Calculated properties

Gd₆Ir₇Al₁₆ (Fm3̄m)
functional: PBE+U
lattice parameter a: 12.69 Å

Re₁₁MnSi₄ (Amm2)
functional: PBE
net magnetic moment μ: 0.1 μB/atom

AuAgCd₂ (Fm3̄m)
functional: PET-OMat-S (machine-learned potential)
heat of formation: -0.1 eV/atom

MgNbOs₂C₄ (P4mm)
functional: PET-OMat-S (machine-learned potential)
atomic volume: 12 Å³/atom

ScTi₃O₄ (Cmmm)
functional: revPBE
electronic density of states near the Fermi level (within about 0.2 eV): 0.537 states/eV per atom

Ta₂Nb₂TiMoN₆ (P6̄)
functional: r2SCAN
electronic density of states near the Fermi level (within about 0.4 eV): 0.130 states/eV per atom

ThFe₂ (Fd3̄m), pressurized to 12 GPa
functional: LDA (VWN)
net magnetic moment μ: 0.9 μB/atom

PtPd2NiSi4 (Pm), +2% uniaxial strain along [010]
functional: PBEsol
electronic density of states near the Fermi level (within about 0.2 eV): 0.256 states/eV per atom
E_strained − E_unstrained: 1.690 meV/atom
uniaxial tensile stress (negative in compression): 2.100 GPa

SnCdO₂ (P4mm)
functional: PBE+D3(BJ)
calculated band gap: 0.5 eV

BaGeSi₃O₉ (P6̄c2)
functional: PBE
heat of formation: -2.6 eV/atom

HfZrO4 (Cmmm)
functional: MACE-MPA-0 (machine-learned potential)
energy relative to the Pc phase: 34.01 meV/atom

ordered Mg₀.₅Cd₀.₂₅Zn₀.₂₅O (P3m1)
functional: MACE-MPA-0 (machine-learned potential)
elastic stiffness constant C44: 28.87 GPa

YIn₂N₃ (Immm)
functional: PBEsol
density ρ: 7.579 g/cm3
mean nearest-neighbour (NN) spacing: 2.324 Å
lattice parameter a: 3.347 Å
cell length b: 4.798 Å
c: 9.838 Å
⟨d⟩ from the In site to its 6 NNs: 2.352 Å

Zn2TiGeO6 (R3)
functional: MACE-MPA-0+D3(BJ) (machine-learned potential)
lowest zone-centre optic mode frequency (negative when imaginary): 131.8 1/cm

Au₄In₃Sn (Pmm2), under uniaxial strain of -1.2% in the [001] direction
functional: r²SCAN+rVV10
atomic volume: 21 Å³/atom

TaNiAs (Pnma)
functional: PBE
heat of formation: -0.4 eV/atom

BiMnO3 (R3)
functional: r2SCAN
remark: not the ground state
largest on-site spin moment: 3.959 Bohr magnetons
expt.: BiMnO3 (monoclinic perovskite, C2): ordered moment 3.2 μB (for Mn, 20 K, neutron powder diffraction)

Mn₆GaSnC₂ (P4/mmm)
functional: LDA (VWN)
net magnetic moment μ: 0.7 μB/atom

tetragonal lead titanium oxide (P4mm)
functional: RPBE
calculated band gap: 1.7 eV

TlAl₂ (P3̄m1)
functional: SevenNet-l3i5 (machine-learned potential)
remark: doubtful: it relaxed to a cell whose proportions differ from the given one's by over 8%
heat of formation: 0.2 eV/atom

HfMoS₃Te (P3m1)
functional: LDA
atomic volume: 20 Å³/atom

MgNiO₂ (R3̄m)
functional: WC
calculated band gap: 1.1 eV

bulk Janus 3R-MoSSe
functional: rev-vdW-DF2
calculated lowest direct bandgap: 1.582 eV

Bi₅SbSeTe₈, freestanding sheet
functional: r2SCAN
E_vac − E_CBM: 4.5 eV